With MS2, we obtain for the (100) surface plane of α-cristobalite O2Si (space group P41212) (5.0 Å thick) an E_vac − E_CBM of 2.4 eV. Measurements on O2Si (amorphous) find an electron affinity of 0.9 eV (298 K).
Calculations on a (10-10) film of Pd (about 9 Å thick, with Pt for the outermost Pd) with GGA-PBEsol yield an average nearest-neighbor distance of 2.659 Å, a thickness between the outermost atoms of 6.978 Å and a dNN between a substituted site and the rest of the film of 2.712 Å.
With r²SCAN, we obtain for the (010) surface plane of orthorhombic GeNiPd (space group Amm2) (5.5 Å thick) a DOS near EF (about ±0.2 eV) of 0.423 states/eV per atom.
Calculations on the (100) surface plane of anti-ThCr2Si2-type BiLa2O2 (6.1 Å thick) with RPBE+D3 (remark: doubtful: it includes the strain energy of another functional's geometry) yield a surface energy γ of 0.9 J/m^2.
Calculations on a 2D sheet of rhombohedral GeSb2Te4 (space group R3m) (number of layers: 2) with RPBE (remark: doubtful) yield an ionization potential (IP) of 4.9 eV.
Calculations on a 2D sheet of monoclinic Cl2ScY (space group P2/m) (number of layers: 2) with PBE+D3(BJ) yield a work function of 4.5 eV.
With GGA-PBEsol, we obtain for cubic Al3Cu (space group Pm-3m) a DOS near EF (about ±0.4 eV) of 0.359 states/eV per atom, a GH of 39.67 GPa, a Young's modulus E in the Hill approximation of 105.2 GPa, a ΔE_mix vs. Fm-3m Al and Fm-3m Cu of -34.49 meV atom⁻¹, a νH of 0.326 and a speed of sound (longitudinal, polycrystalline) of 6.147 km s⁻¹.
Calculations on tetragonal FeMnNi2Pt4 (space group I4/mmm) with PET-OMat-S (machine-learned potential) yield a GH of 90.90 GPa, a Young's modulus E in the Hill approximation of 225.7 GPa, a maximum phonon frequency at Γ (simulation cell) of 249.0 1/cm, a νH of 0.242, a speed of sound (longitudinal, polycrystalline) of 4.191 km s⁻¹ and a shear sound speed (polycrystalline) of 2.446 km s⁻¹.
Calculations on Pb_Mg in orthorhombic InMg2Sn (space group Cmmm) (doped with 25% lead) with revPBE+D3(BJ) (remark: doubtful: the k-mesh, or the interpolation on it, may be too coarse) yield a DOS near EF (about ±0.4 eV) of 0.438 states/eV per atom.
Calculations on the (100) surface plane of monoclinic Rh4Ru3 (space group C2/m) (8.9 Å thick) with GGA-PBE yield a surface energy γ of 2.6 J/m^2.
Calculations on the (11-20) surface plane of rhombohedral ordered Mg0.5Cd0.5S (space group R3m) (8.1 Å thick) with GLLB-SC yield a calculated Eg^dir of 4.413 eV.
Calculations on tetragonal ordered Ga0.8Al0.2As (space group I-4) with GGA-PBEsol yield a mh* (harmonic average over directions) of 0.102 m_0, a GH of 41.19 GPa, a Young's modulus E in the Hill approximation of 103.6 GPa, a νH of 0.258 and an empirically estimated Vickers hardness of 6.219 GPa.
With PET-MAD-S 1.6 (machine-learned potential), we obtain for monoclinic Ag6BiIn8Sb (space group Cm) a V/N of 24 Å3/atom.
Calculations on Br_S in triclinic SSb2SeTe (space group P-1) (substitution level 1/6) with GGA-PBEsol yield an a of 4.095 Å, a lattice parameter b of 7.032 Å, a c-axis lattice parameter of 10.16 Å, an average distance from the impurity site to the 3 nearest atoms of 3.013 Å and a ΔV_atom/V_atom of 1.054 %.
With SevenNet-0 (machine-learned potential), we obtain for the (010) surface plane of monoclinic Cu2GeSe3 (space group Cc) (11.8 Å thick) a surface energy γ of 0.3 J/m^2.
Calculations on monoclinic ordered CrTa0.5Nb0.5Se4 (space group Pm) with rev-vdW-DF2 yield a ρ_calc of 6.486 g/cm³, an average nearest-neighbor distance of 2.516 Å, an a of 5.945 Å, a lattice parameter b of 3.483 Å, a c-axis lattice parameter of 12.48 Å and a conventional-cell β of 90.07 deg.
With GGA-PBE, we obtain for Zr_Ti (site 3 of 3) in monoclinic Ba2O9SrTi3 (space group Cm) (substitution level 1/6) a substitution energy E_sub of -0.7 eV.
Calculations on a 2D sheet of monoclinic Br2Cl2MnNi (space group C2/m) (number of layers: 2) with rVV10 yield a largest atomic spin magnetic moment of 4.323 Bohr magnetons.
With PBE+D3(BJ), we obtain for trigonal ordered PbCl0.5I1.5 (space group P3m1) an a of 4.508 Å and a c-axis lattice parameter of 26.52 Å.
Calculations on a neutral Cd vacancy in CdTe (space group P3m1) (36-atom cell) with revPBE+D3(BJ) yield a largest atomic spin magnetic moment of 0.000 Bohr magnetons.
With GGA-PBEsol, we obtain for the (11-20) surface plane of rhombohedral ordered YSc0.5Al0.5N2 (space group R3m) (6.5 Å thick) an ionization potential (IP) of 3.2 eV.
Calculations on tetragonal ordered BaZr0.5Ti0.5O3 (space group P4/mmm) with MACE-MPA-0 (machine-learned potential) yield a V/N of 14 Å3/atom.
With GFN1-xTB (tight binding), we obtain for trigonal C3Ge3NbSi5 (space group P3m1) a DOS near EF (about ±0.4 eV) of 0.518 states/eV per atom.
Calculations on Ga5Sb2P2As (space group P1) with GGA-PBE yield a V/N of 25 Å3/atom.